When Ga5As3S3 in Pmm2 is calculated with r²SCAN+rVV10, the G is 31 GPa and the modulus of elasticity is 77 GPa.

When Zn4V2O9 in P21 is calculated with DD-r²SCANH with spin-orbit coupling, the minimum direct energy gap less the fundamental gap with the dielectric-dependent hybrid DD-r²SCANH is 0.02 eV.

When NiMnSc2O6 in P21/c (gap: own, wavelength: 413, thickness: 200) is calculated with r²SCAN+U with independent particles and r²SCAN+U's gap, at long wavelengths, the independent-particle refractive index in the long-wavelength limit is 2.50 and the zero-frequency birefringence at the independent-particle level is 0.087.

We ran HSE06 with spin-orbit coupling on Co3AuSb12 in R-3 and found that its signed inversion gap at the HSE06 level (positive if normal, negative if inverted) is -1.26 eV and its HSE06 band gap including spin–orbit coupling is 0.00 eV.

When Ca6N3IBr2 in P-3m1 is calculated with r²SCAN, the magnetization M is 0.00 μB/atom.

When Ga3BN4 in Cm is calculated with r²SCANh, the high-frequency dielectric constant is 5.17, the lowest optical phonon frequency ω_opt(Γ) is -163 cm^-1 and the highest Γ-point phonon frequency including LO–TO splitting is 971 cm^-1.

When wurtzite-stannite Li2CdGeS4 is calculated with r²SCAN, the E_form is -1.00 eV atom⁻¹.

We ran r²SCAN on Sc6Pt5Ag in Immm and found that its computed band-gap energy is 0.00 eV.